DFT results

Al2B4SbPAs4 in No. 8 was studied in HSE, where its calculated band gap equals 0.82 eV.

Within BEEF-vdW, the (0001) surface of FeCo4 in R-3m (12.0 Å film) is found to have a work function of 4.55 eV.

Neutral Pt on the Sc site (PtSc) in ScPt3Al2 in No. 194 (periodic cell with 48 atoms) was studied in DFT-LDA, where its density of states within about 0.4 eV of the Fermi level equals 0.325 states/eV per atom.

Neutral interstitial O (O_i) in BaGa in No. 166 (periodic cell with 28 atoms) was studied in HISS (remark: doubtful: a hybrid seldom loses a moment, so this one has probably kept a false state from its start), where its net spin moment of the cell equals 0.000 μB and its largest spin moment on one atom equals 0.031 μB.

LiMgLa2Rh2Si4 in No. 21 was studied in HSE, where its bulk modulus equals 108 GPa.

Ta2Nb2Pt5 in No. 71 was studied in PET-OMat-S (machine-learned potential), where its bulk modulus equals 219 GPa.

Neutral As on the Ga site (AsGa) (site 1 of 7) in Ga7P3As4 in No. 160 (periodic cell with 42 atoms) was studied in HSE12s, where its calculated widest gap near the Fermi level equals 0.659 eV and its calculated gap between filled and empty levels equals 0.659 eV.

VIr2Zn in P4/mmm was studied in GGA-PBEsol, where its elastic constant C13 equals 214.6 GPa, its elastic constant C33 equals 290.9 GPa, its elastic constant C44 equals 138.4 GPa, its Poisson's ratio (Hill average) equals 0.318, its longitudinal speed of sound in a polycrystal equals 5.039 km/s and its transverse speed of sound in a polycrystal equals 2.602 km/s.

Within HISS, a neutral vacancy on the Pd sublattice (VPd) (site 3 of 4) in CaZr2Pd9 in No. 123 (periodic cell with 24 atoms) is found to have a density of states within about 0.4 eV of the Fermi level of 0.208 states/eV per atom.

La2Ni in No. 12 was studied in GGA-PBEsol, where its formation energy equals -0.20 eV per atom.

Neutral Ga on the In site (GaIn) (site 1 of 6) in In6GaP6Sb in No. 8 (42-atom supercell, referenced to the pure elements) was studied in WC (remark: doubtful: it includes the strain energy of another functional's geometry), where its formation energy equals -0.24 eV.

Within GGA-PBEsol, an InSnSb(11-20) slab in No. 160 (6.3 Å slab) is found to have a density of states within about 0.2 eV of the Fermi level of 0.253 states/eV per atom.